compound; space group; case; method; remark; result
ZB InP; -; N–S complex (N_P–S_P), charge +1, Cs symmetry, local vibrational mode: the 2nd highest of 3; RPBE at r2SCAN's lattice; -; harmonic wavenumber (64-site cell, one k-point) 432 cm-1
Al₂O₃/GaN(0001); -; "Ga atom (bonded to 1 O at 1.91 Å and 3 N at 1.95 to 1.97 Å; 5.2 Å from the defect's centre; 0.8 Å into the GaN from the interface at the Ga face (0001) of GaN) at a Ga vacancy (charge +3; 6.1 Å into the GaN from the interface at the Ga face (0001) of GaN) in a stack"; PBEsol ΔSCF on HSE06 geometries; "atoms' shifts narrowly missed their lab check; one small model of the interface; the glass has partly ordered; atoms move off their sites"; "core-level Ga 2p binding-energy shift (relative to the same atom without the defect) 0.86 eV; initial-state part of the Ga 2p shift (relative to the same atom without the defect) 0.87 eV; final-state (screening) part of the Ga 2p shift (relative to the same atom without the defect) -0.01 eV"
ordered Ga₀.₂₅Al₀.₇₅P; P-43m; Cu interstitial, ordered alloy, at the chemical-potential limit that minimizes the defect formation energy, μ_Cu = 0 eV referenced to the element; r2SCAN with HSE06 band edges + a hydrogenic model with r2SCAN's band mass; "a lower state may be missing; not checked against measurements"; formation energy with Fermi level at valence band top (charge 0) 2.13 eV
SiO₂(101) (α-cristobalite, 4.9 single silanols/nm²); -; "band of the antisymmetric Mo-Cl stretch of Cl bonded to Mo (mixed with the skeletal bend at Mo bonded to two Cl, N and two O; one mode per cell) at the reacting site after the step O-MoOCl3* + NH3 → O-MoOCl2(NH2)* + HCl (earlier: MoOCl4 binds at O-H and loses Cl as HCl), in-plane cell area of 1.6 nm²"; PBEsol; "not checked against measurements; the product may have lower forms; less sure, as it couples to atoms that were held"; infrared intensity (per cell, field normal to the surface) 0.1 km/mol
Mo(110) (clean); -; band of the antisymmetric C-H stretch of CH3 bonded to C (6 modes per cell) at the reacting site after the step SiH3(NiPr2) → SiH3* + NiPr2*, in-plane cell area of 1.1 nm²; PBEsol; "such values missed their lab check in r2SCAN+rVV10; the product may have lower forms"; harmonic wavenumber (intensity-weighted mean) 3033 cm-1
Si₂Zr; Cmcm; vacancy-mediated migration of Re, Zr-site substitution with a V_Zr partner, c < a < b setting; r2SCAN; "not checked against measurements; an upper bound; activation energies built on it missed their lab check"; "migration barrier (along [100]) 4.01 eV; upper bound on the migration barrier (within the (010) plane) 4.32 eV; top of the highest hop in which the guest moves (above the lowest guest-vacancy pair) 3.48 eV"
MoS₂; -; S recoil, 2H stacking, CN = 3 (Mo), 150-atom cell, 0 K, cell parameters from r2SCAN+rVV10, launched about 3° from a bond line but away from the bonded atom, 98° off the nearest bond, 133° to c, miss distance 0.2 Å from the S atom 4.8 Å in front, one MD trajectory, 9.09 eV PKA; r2SCAN; not checked against measurements; potential energy over the perfect crystal's (at the trajectory's highest frame) 8.50 eV
zinc blende GaP; -; O–Zn complex (O_P–Zn_Ga), global-minimum configuration found for each charge state; r2SCAN; "the pair may not be bound; not checked against measurements"; "relaxation volume (charge -2, Fermi level at the valence band top) -14.9 Å³; relaxation volume (charge -2, Fermi level at the conduction band bottom) -8.7 Å³; slope of the formation energy with tensile biaxial strain in the (001) plane (charge -2, Fermi level at the valence band top, minimum over orientations) 40 meV/%; slope of the formation energy with tensile biaxial strain in the (001) plane (charge -2, Fermi level at the valence band top, maximum over orientations) 182 meV/%; slope of the formation energy with tensile strain under uniaxial stress along [110] (charge -2, Fermi level at the valence band top, minimum over orientations) -43 meV/%; slope of the formation energy with tensile strain under uniaxial stress along [110] (charge -2, Fermi level at the valence band top, maximum over orientations) 90 meV/%"
first intermediate in the aqueous cleavage of the Ge-O bond of Ge(OH)F2-OSiH3 (a cluster model of SiGe's oxide) by water; -; "3 further explicit waters, in pure water, associative path; at this point: adduct"; B3LYP-D4/C-PCM; -; Ge-O distance (bond to the leaving group) 1.778 Å
rutile TiO2 with 1 Lu for Ti and 1 interstitial H in 16 formula units; -; lowest arrangement found, stress-free, space group P1, the ideal rutile cell's axes a ≤ b; LDA; "not checked against measurements; the rutile cell can't hold a distortion that may lower it"; "lattice constant a 4.530 Å; lattice constant b 4.627 Å; lattice constant c 2.950 Å; volume per formula unit 30.92 Å³; largest deviation of a cell angle from 90° 0.7 degrees"
Ir(111) (clean); -; band of the antisymmetric C-H stretch of CH3 bonded to C (4 modes per cell) at the reacting site after the step ZnEt* → Zn* + Et* (earlier: ZnEt2 dissociates at its bond to Et), in-plane cell area of 1.0 nm²; r2SCAN+rVV10; "such values missed their lab check in r2SCAN+rVV10; noisy force constants; the product may have lower forms"; "harmonic wavenumber of the band's lowest mode 3010 cm-1; harmonic wavenumber of the band's highest mode 3029 cm-1"
rutile SnO2; P42/mnm; Nb migration by the vacancy mechanism, path: the lowest for long-range travel along one line, on Sn's site, paired with a vacancy of Sn, charge -3; HSE06; not checked against measurements; "migration barrier 3.91 eV; migration volume (positive if pressure raises the barrier) 2.4 Å³; slope of the migration barrier with tensile biaxial strain in the (001) plane -79 meV/%; slope of the migration barrier with tensile strain under uniaxial stress along [100] (minimum over orientations) -89 meV/%; slope of the migration barrier with tensile strain under uniaxial stress along [100] (maximum over orientations) 56 meV/%"
amorphous In-Ga-Zn oxide (In:Ga:Zn = 3:2:1); -; "O atom (bonded to 2 In and 1 Ga; 2.72 Å from the defect) at an O vacancy (charge +2; the missing O was bonded to 1 In and 2 Ga; nearest metals In at 2.3 Å, Ga at 2.3 Å, Ga at 2.4 Å, In at 2.9 Å and In at 3.4 Å)"; HSE06 on r2SCAN geometries; "such values missed their lab check; a learned potential made the glass; includes a lasting rearrangement of the glass"; quadrupole coupling C_Q of ¹⁷O 5.74 MHz
wurtzite AlN with Zn on 8.33% of the cation sites and Ti on 8.33% of the cation sites; -; (0001) film at +1% biaxial strain, one quasi-random Al40Zn4Ti4N48 cell, uniform polarization reversal through the layered hexagonal structure; r2SCAN+rVV10; "this method missed its lab check; real films switch at far lower fields"; "intrinsic coercive field from the path's steepest slope (forward) 27.4 MV/cm; intrinsic coercive field from the path's steepest slope (backward) 26.7 MV/cm"
unsupported (100) nanosheet comprising 6 cationic layers of orthorhombic Pca21-Hf₀.₅Zr₀.₅O₂; -; spontaneous polarization along c, alternate-plane Hf/Zr ordering, 1×2 surface cell, unterminated, 2 Ga_Hf and 1 V_O in a 51 Å² cell, dopants in the central cation layers; LDA on r2SCAN+rVV10 geometries; "not checked against measurements; the doped film is only metastable"; solution energy (taking up β-Ga2O3 and giving off monoclinic HfO2) 1.027 eV per Ga
Zn on Hf's site near the interface of amorphous HfO2 on amorphous InGa3Zn2O8; -; 1.0 Å into the amorphous HfO2 from interface 1, at a site bonded to 5 O; HSE06; "one site in one model; shallow levels aren't counted"; "stable charge with the Fermi level at the VBM of amorphous InGa3Zn2O8 1 e; stable charge with the Fermi level at the CBM of amorphous InGa3Zn2O8 -2 e"
wurtzite GaN; -; Na substituting for Ga, -2 charge state, C_3v configuration; HSE06 at r2SCAN's lattice; -; mean distance from Na to 4 N neighbours (for the defect's Na) 2.200 Å
TiTaN2; I41/amd; H migration by the interstitial mechanism; r2SCAN; "not checked against measurements; the real crystal is probably full of vacancies, unlike this ideal one"; "migration barrier for diffusion in three dimensions (without zero-point energy) 1.02 eV; migration barrier for diffusion in three dimensions (with zero-point energy) 0.97 eV"
rutile O₂Ti; -; Mo substituting for Ti, μ_tot(q = 0) = 2 μB, μ_tot(q = -1) = 3 μB, q = 0 in a metastable atomic configuration; HSE06; "the carrier changes its orbital on the way; depends on the cell's size; the host also self-traps holes; from an extrapolated curve; such barriers missed their lab check, and real ones can be far lower"; classical capture barrier from the configuration-coordinate curves (hole capture at charge -1) 1.46 eV
wurtzite AlN; P63mc; W on Al's site, charge +1, spin 1, about C3v symmetry, nucleus: Al with 4 N at 1.87 to 1.90 Å, 3.19 Å from the atom with the most spin, mean of 6 alike; HSE06; the isotropic part lacks core polarization; "principal ²⁷Al hyperfine value (smallest in size) 8.73 MHz; principal ²⁷Al hyperfine value (middle in size) 9.20 MHz; principal ²⁷Al hyperfine value (largest in size) 11.9 MHz"
beta-Ga₂O₃; -; Sr substituting for Ga, Wyckoff letter i, multiplicity 4, bonded to 6 O, mean bond length 2.00 Å; DD-RSH-CAM; -; displacement of the Sr atom from the lattice site (charge +1) 0.19 Å
3C-CSi; -; Co substituting for Si, overall spin moment 0 μB when the defect charge is +1, 1 μB when it is 0; r2SCAN; this method missed its lab check; "transition level above valence band (+1/0) 0.92 eV; transition level below conduction band (+1/0) 0.81 eV"
MgO; Fm-3m; Os on Mg's site, net spin 1 μB at charge +1 and 0 μB at charge 0; r2SCAN; such values missed their lab check; emission width at 0 K (electron capture at charge +1) 0.72 eV
CTa; Fm-3m; Cd substituting for C; r2SCAN; not checked against measurements; solution energy (against bulk Cd and diamond) 7.71 eV